First-principles data

Within r2SCAN+D3(BJ), trigonal Se (P3221) (remark: doubtful: it includes the strain energy of another functional's geometry) is found to have a relative energy vs. the P3121 polymorph of -0.06 meV/atom.
Within GFN1-xTB (tight binding), rutile TiO2 (P42/mnm) is found to have a relative energy vs. the P3121 polymorph of -118.0 meV/atom.